1. N2H4* → NH2NH* + H* on Ir(111) precovered with 3.9 NH/nm², 1.03 nm² of surface per periodic cell: harmonic transition-state theory on RPBE//rev-vdW-DF2 (remark: the layer has a lower arrangement that the search missed; the search may have missed a lower arrangement of the layer) lg(k_fwd/s⁻¹) at 200 °C 3.9, lg(k_fwd/s⁻¹) at 300 °C 5.3, lg(k_fwd/s⁻¹) at 400 °C 6.3, log10 of the reverse reaction rate per site in s⁻¹ at unit coverages and 300 °C 8.7
2. reaction Ru(EtCp)2* → Ru(cyclo[C(CHCH3)CHCHCHCH])(EtCp)* + H* on Ru(10-11): harmonic transition-state theory on rev-vdW-DF2 (remark: this method missed its lab check on barriers) lg(k_fwd/s⁻¹) at 200 °C 10.3, lg(k_fwd/s⁻¹) at 300 °C 10.8, lg(k_fwd/s⁻¹) at 400 °C 11.1, log10 of the reverse reaction rate per site in s⁻¹ at unit coverages and 300 °C -15.4, reactive sticking coefficient at 300 °C (log10) 0.0
3. reaction acac* + HI* → Hacac* + I* on Rh(111), Hacac: acetylacetone (enol), acac: acetylacetonate: harmonic transition-state theory on optB88-vdW//rev-vdW-DF2 (remark: the same calculation in rev-vdW-DF2 missed its lab check on barriers; no saddle, as the path falls straight to the products) log10 of the forward rate coefficient in s⁻¹ per surface site at 200 °C, for unit coverages of the reactants 12.9, log10 of the forward rate coefficient in s⁻¹ per surface site at 300 °C, for unit coverages of the reactants 12.8, log10 of the forward rate coefficient in s⁻¹ per surface site at 400 °C, for unit coverages of the reactants 12.7, log10 of the reverse reaction rate per site in s⁻¹ at unit coverages and 300 °C -0.5
4. the reaction MoO2(C2H4)Cl* → MoO2Cl* + C2H4* on Mo(110): harmonic transition-state theory on optB88-vdW//rev-vdW-DF2 (remark: the same calculation in rev-vdW-DF2 missed its lab check on barriers) lg(k_fwd/s⁻¹) at 200 °C 5.4, lg(k_fwd/s⁻¹) at 300 °C 6.8, lg(k_fwd/s⁻¹) at 400 °C 7.9, log10 of the reverse reaction rate per site in s⁻¹ at unit coverages and 300 °C 4.3